Calculated properties

bare Rh(111), O atom (in C4MoO4; bonded to C; O-C 1.17 Å) of reacted Mo(CO)6 (split into C4MoO4 (on Rh) and 2 × CO (on Rh)), coverage 1.01 per nm² by r²SCAN ΔSCF on r²SCAN+rVV10 geometries (remark: not checked against measurements; other products may be lower) => O 1s XPS chemical shift (work function of the adsorbate-free surface added) from O bound to C in gas-phase molybdenum hexacarbonyl -3.69 eV, initial-state part of the O 1s shift (relative to O bonded to C in gaseous hexacarbonylmolybdenum, after adding the adsorbate-free surface's work function) -1.04 eV, final-state (screening) part of the O 1s shift (relative to O bonded to C in gaseous hexacarbonylmolybdenum, after adding the adsorbate-free surface's work function) -2.65 eV
2×1-reconstructed Si(001), otherwise H-terminated, reaction SiHCl3(g) → SiHCl2* + Cl* (dissociative adsorption; SiHCl2 goes to the Si atom and Cl to the Ga atom) at the two atoms of one dimer (bare Si and bare Ga), 2.36 nm² cell by RPBE//r²SCAN+rVV10 (remark: r2SCAN+rVV10 missed its lab check on barriers) => activation energy from the adsorbed state 0.58 eV, apparent activation energy (TS relative to the separated reactants) 0.71 eV, reverse barrier height E<sub>b</sub>,rev 1.36 eV, overall energy barrier (largest rise from any state to a later one) 0.71 eV
Lu/Ta co-substituted Pca2₁ Hf<sub>0.5</sub>Zr<sub>0.5</sub>O<sub>2</sub> (Lu on 12.5% of cation sites, Ta on 12.5% of cation sites), stress-free, one quasi-random Hf12Zr12Lu4Ta4O64 cell, lowest unconstrained path found for polarization reversal in 32 formula units by r2SCAN meta-GGA (remark: not checked against measurements) => ferroelectric switching barrier 36.8 meV per formula unit
tetragonal MoSi<sub>2</sub> (I4/mmm), unsupported 1.13-nm-thick nanosheet with (110) faces, made, 5 atomic layers, 300 K, current along [1-1-1] by RPBE on rescaled r²SCAN geometries (remark: not checked against measurements) => ballistic conductance divided by width (G<sub>b</sub>/W) 4.80 G₀/nm, Sharvin conductance per unit cross section G<sub>Sh</sub>/A 0.325 ×10¹⁵ S/m², ballistic conductance per unit area relative to bulk 2.24, fraction of bulk conductivity at the same constant scattering time 1.45